Calculated properties

When the etch step (*O)SiF3 + H2O(g) → *OH + SiF3(OH)(g) (H2O breaking the last Si-O back bond; once the site has reacted with 2 HF) on OH-terminated a-SiO2, 4.1 OH/nm² (Si site with initial d(Si–F) = 1.56, 1.57, 1.57 Å and d(Si–O) = 1.60 Å, 1.45 nm² supercell) is calculated with ωB97M-V//r2SCAN+rVV10 (remark: not checked against measurements; a better way to the gas may need less; one patch of a glass that a learned potential made; one site of one small amorphous model; the surface is metastable, as it has a lower form), the desorption energy of the gaseous product is 0.73 eV.